Calculated properties

Br2ICl in #12 by rVV10 → K0 15 GPa
NbPtGa in F-43m by r2SCAN meta-GGA → K0 182 GPa
Nb2Re3 in C2/m by PET-OMat-S (machine-learned potential) → K0 270 GPa
La2YSnN in P4/mmm by DFT (PBEsol) → K0 82 GPa